Crystal; Space group; System; Method; Remark; Result
AlN (wurtzite), Zn content 4.17% and Ti content 4.17% of cation sites; -; σ = 0, monodomain, single SQS configuration, Al₄₄Zn₂Ti₂N₄₈; r2SCAN+rVV10; this method missed its lab check; "piezo coefficient d33 5.7 pm/V; piezo coefficient d31 -2.3 pm/V; piezo coefficient d15 -2.5 pm/V; d33,f with in-plane substrate clamping, along c 4.28 pm/V"
rutile TiO₂ with 2 Al_Ti and 1 V_O per 16-f.u. cell; -; (001) film, biaxial strain η = +2%, minimum-energy configuration among those sampled, Cm space group, ideal rutile coordinates with a ≤ b, single domain, strain-clamped, at 0 K; r2SCAN+rVV10 with PBEsol's Born charges and ε∞; "this method missed its lab check; the rutile cell can't hold a distortion that may lower it; seems to include a switch that may be irreversible; the cell is polar, so this may be a frozen ferroelectric's response; r2SCAN+rVV10 missed a lab check of how strain shifts anatase's soft mode; undoped rutile TiO2 comes out much too soft"; "field-induced polarization perpendicular to the film at 1 MV/cm, for the softer field polarity 29.02 μC/cm²; stored energy density U (E = 1 MV/cm, out of plane, softer polarity) 5.67 J/cm³"
RuO4 adsorbed on fluorinated monoclinic HfO2(001), with 7.6 bridging F per nm²; -; coverage 0.95 per nm², intact; ωB97M-V//r2SCAN+rVV10; "not checked against measurements; one of several forms of this termination; the surface is metastable, as it has a lower form"; ΔE_ads (negative means binding) -0.79 eV
a-In–Ga–Zn–O with cation ratio In:Ga:Zn = 4:2:3; -; "O atom (bonded to 3 In and 1 Zn; 3.54 Å from the defect) at interstitial H (charge -1; as a hydroxyl; nearest metals Zn at 2.4 Å, Zn at 2.4 Å, Ga at 2.5 Å, Zn at 2.6 Å and Ga at 2.8 Å)"; r2SCAN; "such values missed their lab check; a learned potential made the glass; it may ionize in a larger cell; metals trap two of the electrons, and in HSE06 such forms are almost never as stable as charge +1"; "nuclear quadrupole coupling constant C_Q of ¹⁷O -1.20 MHz; EFG asymmetry parameter η 0.24"
a-In–Ga–Zn–O with cation ratio In:Ga:Zn = 1:3:6; -; "O atom (bonded to 1 In and 3 Zn; to 4 Zn without the defect; 3.84 Å from the defect) at interstitial H (charge +1; as a hydroxyl; nearest metals Zn at 2.5 Å, Zn at 2.5 Å, In at 2.7 Å, Ga at 2.9 Å and Zn at 3.0 Å)"; HSE06 on r2SCAN geometries; "such values missed their lab check; a learned potential made the glass; the structure isn't a minimum in HSE06"; nuclear quadrupole coupling constant C_Q of ¹⁷O 2.33 MHz
O3 adsorbed on Ir(111) precovered with 1.9 (MeCp) per nm²; -; 1.61 nm² cell; rev-vdW-DF2; "this method missed its lab check on clean surfaces; includes a transfer of charge that depends on the cell, and is probably overstated; an adsorbed state may be short-lived; only a state on top of the layer, and a chemisorbed one may have been missed; it may split as it lands"; binding energy to the surface (negative if bound) -0.92 eV
gaseous GaMe(SH); -; name: methyl(sulfanyl)gallium; ωB97M-V//ωB97X-D3(BJ); -; "Ga-centred 4s character of the orbital holding the additional electron in the structurally relaxed anion 34 %; Ga-centred 4p character of the orbital holding the additional electron in the structurally relaxed anion 28 %; C-centred 2p character of the orbital holding the additional electron in the structurally relaxed anion 14 %; S-centred 3p character of the orbital holding the additional electron in the structurally relaxed anion 12 %; contribution from outside the free atoms' occupied shells to the extra electron's orbital in the optimised anion 7 %; root-mean-square radius of the excess electron's orbital at the optimized anion geometry 2.2 Å"
adsorbate-free Cu (111) facet; -; "Mo atom (in Cl3MoO; bonded to O and 3 Cl, and to 3 Cu of the surface) of reacted MoOCl4 (split into Cl3MoO (on Cu) and Cl (on Cu)), θ = 1.14 nm⁻²"; r2SCAN on r2SCAN+rVV10 geometries; other products may be lower; "Mo Bader charge (ground state) 1.73 e; final-state Bader charge of Mo, including the core-hole charge 1.33 e; adsorbate Bader electron gain in the core-hole state (overstates charge transfer) 1.14"
a-In–Ga–Zn–O with cation ratio In:Ga:Zn = 10:1:1; -; "O atom (neighbours In at 2.11 Å (which has 6 O), In at 2.12 Å (4 O), Zn at 2.13 Å (4 O), In at 2.28 Å (3 O); 3.35 Å from the defect) at an O vacancy (charge 0; the missing O was bonded to 3 In; nearest metals In at 1.3 Å, In at 1.9 Å, In at 2.5 Å, In at 3.6 Å and In at 3.6 Å)"; HSE06 on r2SCAN geometries; "such values missed their lab check; a learned potential made the glass; includes a lasting rearrangement of the glass; the sign means little, as η is near 1"; "nuclear quadrupole coupling constant C_Q of ¹⁷O 2.61 MHz; EFG asymmetry parameter η 0.97"
alpha-ThSi2-type LaSi2; I41/amd; -; r2SCAN; not checked against measurements; Si d contribution to the projected density of states at the Fermi level 4 %
bare (110) face of tungsten; -; "reaction Mo(CO)6 → Mo(CO)6* (between the inhibitors) at a full inhibitor layer of isopropanol (bound by iPrOH → C3H7O* + ½ H2; 4.0 per nm²), A = 1.48 nm², P = 10 Pa"; transition-state theory on rev-vdW-DF2//r2SCAN+rVV10; "not checked against measurements; from a constrained structure, not a true saddle; the inhibitors move aside, over an unknown barrier; the top may be a constrained point on the way into the layer; with estimated vibrations"; "Arrhenius activation energy of the surface reaction starting from the adsorbed state at 250 °C 1.37 eV; log10 of the forward rate constant from the adsorbed state (s⁻¹) at 250 °C -2.8; log10(k_rev/s⁻¹) at 250 °C -20.2; log10 of the reactive sticking probability at 250 °C -17.1"
Ru(0001) (clean surface); -; ordered monolayer of the phosphonic acid C10H6F17O3P (R-PO(OH)2 → RPO3* + H2, R = 1H,1H,2H,2H-perfluorodecyl), molecular coverage 2.27 nm⁻², 1 per periodic cell; rev-vdW-DF2; -; "number of gauche defects in the tails 0 per cell; average number of bonds between adsorbate and surface, N_b 3 per molecule; average length of the bonds between the molecule's oxygen and surface ruthenium 2.07 Å"